{"compound": "interfacial Mn at coincident Rh(111)/w-AlN(000-1) (N-terminated)", "system": "one impurity atom per 0.75 nm², near-coincidence match of 4:3 surface cells, in-plane rotation 30°, misfit accommodated by straining AlN -0.1% and -0.1%", "method": "r2SCAN", "remark": "not checked against measurements; an idealized interface, with no sites tried inside the AlN", "segregation energy from a substitutional site in bulk Rh (negative if bound) (most stable site) [eV]": -0.59}
{"compound": "Ge segregated at the Σ9 (221)[1-10] symmetric tilt grain boundary in fcc Rh", "system": "substitutional at the most open Rh site, one solute per 0.87 nm²", "method": "r2SCAN", "remark": "this method missed its lab check", "segregation energy from a substitutional site in bulk Rh (negative if bound) [eV]": -0.28}